Computed values

compound	space group	system	method	effective polar optical phonon energy ħω_po [meV]
GeWO4	P2_13, No. 198	temperature: 600, bands: hse06, carriers: holes, doping: 19	phonons at Γ and the response to a field (r2SCAN+U)	27